DFT results

Within rev-vdW-DF2, the step in which adsorbed Al(C₂H₅)₂ and adsorbed RuCl₂(CO)₃ react to give adsorbed Al(C₂H₅)₂Cl and adsorbed RuCl(CO)₃ on Al-terminated RuAl(100) (remark: this method missed its lab check; close to its periodic image, so may depend on the cell's size; no saddle, as the path falls straight to the products) is found to have an energy of the highest point on the proposed path relative to the reactants adsorbed separately of 0.36 eV. Within RPBE//rev-vdW-DF2, the Langmuir–Hinshelwood step MoCl$_4$* + H* → MoCl$_3$* + HCl* on the (110) surface of Mo precovered with 5.3 H per nm² (surface cell area 1.12 nm²) (remark: it may split as it lands; no saddle, and the path may rise further) is found to have an energy of the highest point on the proposed path relative to the reactants adsorbed separately of 2.50 eV.